Calculated properties

HSE06 hybrid DFT predicts that orthorhombic CuGaS4Sn in Imma has a calculated band gap of 1.4 eV.